Compound; Symmetry; System; Theory; Remark; Result; lab value
rhombohedral BiInRb2Cl6; R3, rhombohedral; -; PET-MAD-S 1.6 (machine-learned potential); -; "shear modulus (Hill average) 5.92 GPa; Young's modulus (Hill average) 15.79 GPa; elastic constant C11 26.51 GPa; elastic constant C12 15.37 GPa; elastic constant C13 12.17 GPa; elastic constant C33 16.57 GPa"; -
tetragonal Bi2Na2O2SSe; P4mm, tetragonal; ε_[001] = -0.75%, uniaxial; DFT-r2SCAN; without LO-TO splitting; highest zone-center phonon frequency 449 cm⁻¹; -
orthorhombic SnHf2SiO8; Cmm2, orthorhombic; -; mBJ; -; mean electron effective mass 0.59 electron masses; -
monoclinic Sr5BaSSe3Te2; Cm, monoclinic; ε_[100] = -1.6%, uniaxial; SOGGA; -; calculated smallest direct gap 1.687 eV; -
rocksalt NaBr; -; ε_[110] = -1%, uniaxial; HSE06@PBE; -; calculated band gap 5.30 eV; unstrained NaBr (rock-salt, Fm-3m): band gap 7.5 eV (approximate)
Heusler GaCo2Ta; -; -1.2% (001) biaxial strain; DFT-PBEsol; -; lowest optical phonon at the zone centre (negative if imaginary) 179.0 cm⁻¹; -
tetragonal CuPS3; P4_2/mnm, tetragonal; ε_[001] = +1.2%, uniaxial; DFT-r2SCAN; -; static dielectric constant 8.5; -
monoclinic BiLuAg2Te4; P2/m, monoclinic; -; DFT-PBEsol; -; elastic Debye temperature 172.4 K; -
InGaAl2N4; R3m; -2.4% biaxial strain in the (0001) plane; rSCAN; -; "energy relative to the unstrained cell 18.74 meV/atom; mean in-plane stress, positive in tension -10.66 GPa"; -
rhombohedral Ga3ZnHf2; R-3m, rhombohedral; -; DFT-HSE06; doubtful: it includes the strain energy of another functional's geometry; formation energy -0.43 eV per atom; -
Sr2H3Br; P-3m1; on the lattice of Ba2H3Br; DFT-r2SCAN; -; "mean distance to the nearest neighbour 2.726 Å; mean distance from the Sr site to its 7 nearest neighbours 2.727 Å"; -
tetragonal Sn8Cu2NiIn; I4/mmm, tetragonal; -; MACE-MPA-0 (machine-learned potential); -; volume 24.6 Å³ per atom; -
cubic PdMoTi2; Fm-3m, cubic; -; BEEF-vdW; -; calculated band gap 0.00 eV; -
orthorhombic BiFeO4; Cmmm, orthorhombic; -; DFT-r2SCAN; -; calculated band gap 0.00 eV; -
CoPtCu; Imm2; -; DFT-PBEsol; without LO-TO splitting; highest zone-center phonon frequency 235 cm⁻¹; -
Be2SSe; I-42d; +0.8% uniaxial strain along [100]; DFT-PBEsol; -; "energy relative to the unstrained cell 0.327 meV/atom; uniaxial stress, positive in tension 0.889 GPa"; -